Calculated properties

ωB97M-V/SMD//B3LYP-D4 predicts that the second intermediate in the aqueous cleavage of the Si-N bond of Si(NH2)3-NH2 (a cluster model of silicon nitride) by water (helped by H3PO4) (3 further explicit waters, etchant at 1 mol/L, associative path; at this point: adduct) has a Wiberg bond index (WBI) for the new Si-O bond of 0.68.

PBE0-D4//rev-vdW-DF2 gives gaseous CuC14F21H12O8P2 in the saturated vapor over solid Cu2(C6H6F9O3P)4(O2CCF3)2 (C6H6F9O3P has SMILES FC(F)(F)COP(OCC(F)(F)F)OCC(F)(F)F) (molecular crystal, space group P21/c, 2 formula units per primitive cell, an ordered model of a disordered crystal) (remark: the same calculation in rev-vdW-DF2 missed its lab check on differences between like compounds; melting and decomposition are ignored; this method overstates metal-organics' vapor pressures, on average over tenfold; a very soft mode may overstate the entropy and pressure) a vapour-phase mole fraction at the temperature where the vapour pressure reaches 1 Torr of 0.21.

rev-vdW-DF2 gives substitutional Rh at the Si site 2.1 Å below the Ru/Si-terminated CsCl-type RuSi(110) surface a Δz of Rh from the topmost clean-surface atoms (positive outward) of -2.09 angstrom, a shift of Rh from its lattice site of 0.01 angstrom, a Rh–Ru nearest-neighbour distance of 2.53 angstrom, a Rh–Si nearest-neighbour distance of 2.85 angstrom, a Bader net atomic charge Q(Rh) of -0.15 e and a largest shift in a host atom's position of 0.12 angstrom.

r²SCAN gives a complex of a beryllium dopant on a silicon site and a phosphorus dopant on a silicon site in 4H-carborundum (4H polytype, charge 0, C1 symmetry, local vibrational mode: the highest of 3, mostly of atoms other than the defect's P and Be, in a phonon gap) a fraction of the mode's kinetic energy on a C atom 1.83 Å from the defect's P atom (larger fraction of 2 such atoms) of 0.32, a lesser of the fractional contributions to the mode kinetic energy from the 2 C neighbours 1.83 Å away from the P of the defect of 0.25 and a fraction of the mode's kinetic energy on a C atom 1.84 Å from the defect's P atom of 0.19.

HSE06 gives a complex of substitutional carbon and substitutional tin in diamond-cubic germanium (at the measured lattice, charge 0, C3v symmetry, local vibrational mode: the 2nd highest of 2) a harmonic wavenumber for a supercell of 64 lattice sites with single-k-point sampling of 510 cm⁻¹.

PBEsol on HSE06 geometries predicts that a tantalum dopant on an aluminum site in wurtzite aluminium nitride (P6_3mc) (charge -1, spin 3/2, about Cs symmetry, nucleus: Al with 4 N at 1.86 to 1.95 Å, 2.93 Å from the atom with the most spin, mean of 2 alike) (remark: sensitive to the k-mesh) has a ²⁷Al quadrupolar coupling constant of -4.56 MHz and an atomic spin population (Voronoi partitioning) of 0.131 electrons.

PBEsol ΔSCF on r2SCAN geometries gives F on O's site next to K on Sn's site in alpha-SnO (P4/nmm) (charge 0, atom: K with 1 F at 2.53 Å and 3 O at 2.59 to 2.64 Å, part of the defect) (remark: such values missed their lab check, which had only other elements) a ΔEB(K 2p) relative to K_Sn (q = -1) of 0.30 eV.

optB88-vdW//rev-vdW-DF2 predicts that NiSi(s) formation via Ni(PF3)4(g) + 1/3 Si3H8(g) → NiSi(s) + 4 PF3(g) + 4/3 H2(g) (remark: this method missed its lab check, putting depositions too far uphill) has a Gibbs free energy change at 200 °C for gaseous reactants and products each at 1 bar of -2.25 eV, a Gibbs free energy change at 300 °C for gaseous reactants and products each at 1 bar of -2.82 eV and a Gibbs free energy change at 400 °C for gaseous reactants and products each at 1 bar of -3.38 eV.

rev-vdW-DF2 gives the elementary step Mo(CO)6* → Mo(CO)5* + CO* on Mo(321) at an H precoverage of 10.8 nm⁻² (surface cell area 1.67 nm²) (remark: this method missed its lab check on clean surfaces' barriers; it may split as it lands; the saddle has no imaginary mode on a rigid slab) an activation barrier relative to the adsorbed reactant of 0.06 eV.

BEEF-vdW on rev-vdW-DF2 geometries gives an ordered monolayer of the phosphonic acid C12H24F3O3P (R-PO(OH)2 → RPO3H* + ½ H2, R = 12,12,12-trifluorododecyl) on clean nickel (111) surface (4.81 × 10¹⁴ molecules/cm², 1 per cell) (remark: this kind of calculation missed its lab check; such changes were mostly too negative) a work function shift relative to the uncoated surface of 0.90 eV.

r²SCAN gives an O atom (bonded to 2 Ga and 1 Zn; 3.56 Å from the defect) at an O vacancy with one H 2.6 Å away (charge -1; as H on metal; the missing O was bonded to 3 Ga; the metals nearest to the vacant site are Ga at 1.4 Å, Ga at 1.6 Å, Ga at 2.2 Å, Ga at 3.4 Å and Zn at 3.4 Å) in a-Ga-Zn-O (cation ratio Ga:Zn = 2:1) (remark: such values missed their lab check; a learned potential made the glass; metals trap two of the electrons) an oxygen-17 quadrupolar coupling C_Q of 4.91 MHz and a quadrupolar asymmetry of 0.83.

binary-encounter-Bethe (BEB) theory on G0W0 levels//ωB97X-D3(BJ) gives gaseous IrHCl2 (name: dichlorohydridoiridium) (remark: not checked against measurements) a total electron-impact ionization cross section at 10 eV of 0.0316 Å², a total electron-impact ionization cross section at 12 eV of 0.533 Å², a total electron-impact ionization cross section at 15 eV of 2.29 Å², a total electron-impact ionization cross section at 20 eV of 5.63 Å², a total electron-impact ionization cross section at 30 eV of 9.83 Å² and a total electron-impact ionization cross section at 50 eV of 13.0 Å².

r²SCAN gives a complex of a nitrogen dopant on an oxygen site and hydrogen in an interstitial position in cubic scandium sesquioxide (charge 0, atom: Sc with 5 O at 2.11 to 2.14 Å, 1 N at 2.14 Å and 1 H at 2.18 Å, 2.1 Å from the defect) a Sc Bader charge q (ground state) of 2.03 e and a change in Sc Bader charge relative to the perfect crystal of -0.04 e.

ωB97X-D3(BJ) predicts that an intermediate of the gas-phase ligand exchange YCl3 + AlI3 → YCl2I + AlClI2 (singlet, with both the old and the new bonds) has a distance between the Al and Cl atoms that become bonded in the reaction of 2.17 angstrom and a MBO of the Al–Cl bond that forms in the reaction of 0.94.

HISS gives P_Si near the Si3N4/Si(001) interface (9.3 Å on the silicon side of interface no. 1) (remark: one site in one model; shallow levels aren't counted) a thermodynamically stable charge state across the entire band gap of Si of 1 e.

ωB97M-V/SMD//B3LYP-D4 predicts that the second transition state in the aqueous cleavage of the Si-O bond of Si(CH2OH)(OH)2-OSiH3 (a cluster model of a low-k film or a silane's monolayer) by F⁻ (3 further explicit waters, etchant at 1 mol/L, associative path; at this point: Si-O breaks) has a bond order (Wiberg) of the Si–O linkage to the departing fragment of 0.19, an IAO partial charge of the central Si of 1.83 e and a charge of the departing O atom in the intrinsic atomic orbital basis of -1.04 e.

r2SCAN+rVV10 gives a free-standing HfO2 slab (parent phase: tetragonal P42/nmc, orientation: (101), cation layers: 5) (indexing cell: 3.6 × 3.6 × 5.2 Å, surface substitution: O → 2 F, count on each face: 4 per 45 Å² cell) (remark: not checked against measurements; it may have no barrier to the lower form; only metastable; the k-mesh can miss a band edge) a χ (bulk CBM, two-surface average) of 3.10 eV.

ωB97X-D3(BJ) predicts that the transition state of the gas-phase ligand exchange Hf(N(CH3)2)4 + SiH2Cl2 → Hf(N(CH3)2)3Cl + SiH2ClN(CH3)2 (S = 0 pathway, step 2 of 2) has a Hf-N bond length (bond that breaks during the reaction) of 2.28 angstrom, a MBO(Hf–N) for the bond broken during the reaction of 0.46, a Si-Cl bond length (bond that breaks during the reaction) of 2.32 angstrom, a MBO(Si–Cl) for the bond broken during the reaction of 0.66, a distance between the Hf and Cl atoms that become bonded in the reaction of 2.63 angstrom and a MBO of the Hf–Cl bond that forms in the reaction of 0.51.

PBEsol predicts that an iridium adatom on palladium (100) has a minimum adatom–Pd distance in the ground-state adsorption geometry of 2.49 angstrom, a height above the topmost atom of the clean surface at the most stable adsorption site of 1.48 angstrom, a Bader charge at the lowest-energy site of -0.01 e and an unsigned Hirshfeld spin moment of the adatom in its ground-state adsorption site of 1.25 μ_B.

HSE06 ΔSCF on r2SCAN+rVV10 geometries predicts that a surface Zr atom (bonded to 6 O, and to O of the adsorbate; 1.2 Å below the adsorbate-free surface's top heavy atom) beside the adsorbed product of the step (O)2Zr(NEtMe)2* + H2O → (O)2Zr(NEtMe)(OH)* + HNEtMe (earlier: Zr(NEtMe)4 binds at O-H and loses NEtMe as HNEtMe, then the grafted group loses NEtMe as HNEtMe to another O-H) on hydroxylated monoclinic ZrO2(-111) surface (4.5 bridging OH/nm²) (θ = 0.75 nm⁻²) (remark: its lab check passed, but had no case like this; its calibration, in a metal, may not carry over; the product may have lower forms; less sure for a transition metal in a compound) has a Zr 3d5/2 core-level binding energy (CLBE, from the surface's pre-adsorption vacuum level, aligned to one measured peak) of 186.44 eV.

ωB97M-V//r2SCAN+rVV10 gives the ligand transfer F* + HCOOH → HCOO* + HF, which hands HCOO to a top Al atom (originally bonded to 2 O and 2 F) on amorphous Al2O3 (7.2 F nm⁻²) (1.11 nm² surface cell) (remark: not checked against measurements; one patch of a glass that a learned potential made; the surface is metastable, as it has a lower form) an energy of the most strongly bound state found relative to the separated reactants of -1.15 eV.

r2SCAN-D4//ωB97X-D3(BJ) gives the reactant complex of the gas-phase ligand exchange Hf(N(CH3)2)3Cp + SiH2Cl2 → Hf(N(CH3)2)2CpCl + SiH2ClN(CH3)2 (spin-zero state) (remark: not checked against measurements) a H(298 K) − ΣH(free reactants, 298 K) of -26.8 kJ/mol.

PBEsol on r2SCAN+rVV10 geometries gives a free-standing (001) slab of polar orthorhombic (Pca21) HfO2 with 6 cation layers (polar axis ∥ c, per 1×2 cell of 52 Å²: 2 OH⁻ on the positive face, 2 H⁺ on the negative face, 1 Mg-for-Hf substitutions, 1 O vacancy, with Mg in the surface cation layer at the positive end of the polarization) (remark: the same calculation in r2SCAN+rVV10 missed its lab check; the doped film is only metastable with the dopants in the middle; includes a lasting rearrangement of the host with the dopants in the middle; includes a rearrangement of a face with the dopants in the middle) an E_seg relative to the middle of the film (negative means favorable) of -0.031 eV per Mg.

r²SCAN predicts that the 13 O atoms (those within 4 Å of the defect) at an O vacancy (charge 0; the missing O was bonded to 2 In and 2 Zn; nearest metals In at 1.6 Å, Zn at 1.8 Å, In at 2.3 Å, Zn at 2.5 Å and Zn at 3.4 Å) in a-In–Ga–Zn–O with cation ratio In:Ga:Zn = 2:1:3 (remark: not checked against measurements; a learned potential made the glass) has an initial-state ⟨EB(defect) − EB(no defect)⟩ for the O 1s level of the same atoms of -0.01 eV.